Calculated properties

CrNbS4 [P-6m2] (-0.5% biaxial strain in the (0001) plane) was studied in rev-vdW-DF2 (remark: doubtful), where its mean density of states in a window of roughly ±0.2 eV centred on EF equals 0.456 states/eV per atom, its strain energy equals 0.664 meV atom⁻¹ and its half-trace of the in-plane stress tensor (compression negative) equals -1.220 GPa.
Within DFT-LDA, titanium (Ti) [Im-3m] is found to have a mean density of states in a window of roughly ±0.2 eV centred on EF of 2.156 states/eV per atom and a ⟨vF⟩ of 3.132 10⁵ m/s.
Within r2SCAN meta-GGA, BiSbS3 [Immm] (at a pressure of 6 GPa) is found to have a mean density of states in a window of roughly ±0.2 eV centred on EF of 0.270 states/eV per atom.
CoPtPdNi [Cmmm] was studied in WC, where its mean density of states in a window of roughly ±0.2 eV centred on EF equals 1.226 states/eV per atom, its spin polarisation near the Fermi level equals -62.89 % and its largest local spin magnetic moment μ_spin equals 1.926 μB.
Within GGA-PBEsol, hcp Ag [P63/mmc] is found to have a mean density of states in a window of roughly ±0.2 eV centred on EF of 0.296 states/eV per atom.
Within GGA-PBEsol, Ti4Co5Ni [P4/mmm] is found to have a mean density of states in a window of roughly ±0.2 eV centred on EF of 1.141 states/eV per atom, a spin polarisation near the Fermi level of -15.00 % and a largest local spin magnetic moment μ_spin of 0.407 μB.
Na2Ga2Se3Te [P3m1] was studied in DFT-LDA, where its mean density of states in a window of roughly ±0.2 eV centred on EF equals 0.201 states/eV per atom.
MnIrCoNi5 [Pmmm] was studied in GGA-PBEsol (remark: doubtful), where its mean density of states in a window of roughly ±0.2 eV centred on EF equals 1.333 states/eV per atom.